First-principles data

With HSE06 band edges on the r2SCAN+rVV10 line-up, we obtain for a short-circuited TiB2(0001)/Ga0.67Sc0.33N(0001)/TiB2(0001) capacitor with a wurtzite film and Ti-terminated electrodes (film 8 cation planes thick, ordered alloy with zigzag chains of the rarer cation, AlB2-type TiB2 electrodes strained to fit it, single polarization domain) (remark: this method missed its lab check; the electrode is strained by up to 5.3%; an interface reacted; rough, as the potential in the film isn't linear) an electron injection barrier at the electrode from which the polarization points away of 1.21 eV, an electron SBH at the interface on the head side of the polarization vector of 1.56 eV, a hole Schottky barrier height with polarization pointing away from the interface of 3.06 eV and a hole Schottky barrier height with polarization pointing toward the interface of 2.70 eV.
Calculations on cleavage on the (111) plane of aluminum phosphide (AlP) (space group F-43m) (interlayer spacing 2.37 Å at the cut, Al termination on one face and P on the other) with r2SCAN yield a maximum local magnetic moment at a rigid opening of 1.9 Å of 0.12 μ_B, a maximum local magnetic moment at a rigid opening of 2.6 Å of 0.14 μ_B and a maximum local magnetic moment at a rigid opening of 3.6 Å of 0.15 μ_B.